DFT results

At the r2SCAN with HSE06 band edges + a polaron self-interaction correction level, Ag on Mg's site in MgZn3Se4 (P-43m) (an ordered alloy, in the growth that favours it most, with chemical potentials relative to the elements of -0.18 eV for Ag and -2.9 eV for Mg) (remark: not checked against measurements) shows a defect formation energy of the 0 charge state for EF at the valence band edge of 0.69 eV.
According to HISS, Cl on C's site next to vanadium (V, which isn't a vacancy) on Si's site in 4H-SiC (P63mc) (on the hexagonal site of C and the hexagonal site of Si, net spin 2 μB at charge 0 and 3 μB at charge -1, in a metastable form at charge 0) (remark: the spin is unsure; depends on the cell's size) has a mass-weighted atomic displacement between the relaxed 0 and -1 charge states of 1.02 amu^½ Å and a maximum atomic displacement between charge states 0 and -1 of 0.13 angstrom.
According to optB86b-vdW, a bilayer of GaSe-type GaInS2 (S-In-Ga-S from the bottom) on SnS2 in AbC BccB stacking (sites lettered from the bottom, anions in capitals, strained to a common lattice) (remark: not checked against measurements) has a VBM relative to the vacuum level above of -6.235 eV and a conduction band edge with respect to the vacuum level above the slab of -5.061 eV.
At the rev-vdW-DF2 level, the AlCl adlayer on the Al-terminated NiAl(100) surface (in-plane cell area 1.0 nm²) (remark: not checked against measurements) shows a mean adsorption energy (per adsorbate, negative for favorable adsorption) at a surface density of 8.0 nm⁻² of -2.18 eV, a mean adsorption energy (per adsorbate, negative for favorable adsorption) at a surface density of 9.0 nm⁻² of -2.11 eV and a mean adsorption energy (per adsorbate, negative for favorable adsorption) at a surface density of 10.0 nm⁻² of -1.96 eV.
According to rev-vdW-DF2, the reaction dmap* → CH3N(CH3)CH2C(CH3)O* + H* on Ni-terminated δ-Ni2Si(100) (axes b < a < c) precovered with 15.3 Si per nm² (1.05 nm² cell, dmap: 1-dimethylamino-2-propoxide) (remark: not checked against measurements; the surface itself rearranges) has a reaction energy relative to isolated adsorbed species, without coadsorbate interactions of 0.14 eV.
According to ωB97M-V/SMD//B3LYP-D4, the first transition state in the aqueous oxidation of the Si-Ge bond of SiH(GeH3)(OH)-GeH3 (a cluster model of SiGe) by peracetic acid with HF (3 further explicit waters, etchant at 1 mol/L, its parts already together, multistep oxidation; at this point: Si-O forms and H transfer) has a Si–Ge(leaving group) Wiberg bond index of 0.93, an IAO charge on the central Si atom of 0.79 e, an IAO charge on the leaving Ge of 0.18 e and a Wiberg bond order (WBO) of the forming silicon–oxygen bond of 0.23.
According to hybrid DFT (HSE06), Li on Zn's site next to Sn on Ga's site in InGaZnO4 (P2/m) (Ga and Zn ordered in rows, charge +1, spin 1/2, about C1 symmetry, nucleus: Zn with 4 O at 1.92 to 1.97 Å, 2.57 Å from the atom with the most spin) has a ⁶⁷Zn electric quadrupole coupling e²qQ/h of -8.21 MHz, an asymmetry of the EFG tensor of 0.64, a spin density integrated over the atom's Voronoi cell of 0.006 electrons, a spin-up minus spin-down s occupation in the atom's PAW sphere of -0.004 electrons, an integrated p spin density inside the atomic PAW sphere of -0.005 electrons and a Nd↑ − Nd↓ in the atom's PAW sphere of 0.015 electrons.
At the rev-vdW-DF2 level, the Si3H8* → SiH3SiH2* + SiH3* step on Si-terminated TaSi2(10-12) already holding 7.9 CH3* per nm² (in-plane cell area 1.53 nm²) (remark: the layer has a lower arrangement that the search missed; the surface itself rearranges; counts from the reactant's rearranged layer; the top may be too high, as its layer is in a higher form than the reactant's; further bonds break past the saddle) shows a d(Si–Si) at the saddle point for the bond being cleaved of 2.66 angstrom, a rigid-slab imaginary frequency at the first-order saddle point, given as a positive number of 115 cm⁻¹, a net Bader charge of the adsorbate at the transition state of -0.59 e and a zero-point energy contribution to the forward activation barrier of -0.04 eV.
At the DFT-LDA level, P21/c-phase HfO2 with 6.25% of the cation sites taken by Gd and 3.12% of the anion sites taken by F (0 GPa, Hf30Gd2O62F2 quasirandom supercell, single configuration) (remark: not checked against measurements) shows a total energy difference with respect to the polar Pca2_1 polymorph of -38.3 meV per formula unit.
At the optB86b-vdW on r2SCAN geometries level, Ag_Ta in Ta (P42/mnm) (most stable of the symmetry-inequivalent sites) (remark: not checked against measurements) shows an Ag defect formation energy (reference: elemental bulk Ag) of 0.63 eV.
According to HSE06 on r2SCAN geometries, an In atom (bonded to 6 O; 3.36 Å from the defect) at an O vacancy (charge +2; the missing O was bonded to 1 In, 1 Ga and 1 Zn; nearest metals Ga at 1.8 Å, Zn at 2.1 Å, In at 2.4 Å, Zn at 3.3 Å and In at 3.4 Å) in amorphous InGaZnO_x (In/Ga/Zn molar ratio 5/1/3) (remark: such values missed their lab check, which had only other elements; a learned potential made the glass) has a ¹¹⁵In nuclear quadrupole coupling constant (C_Q) of 218 MHz.
At the r2SCAN + Kubo-Greenwood on PBEsol geometries level, amorphous Ru65Mo35 (melt-quenched, atoms at rest) (remark: this method missed its lab check on glasses; a learned potential made the glass) shows a residual resistivity ρ0 of 101 μΩ cm.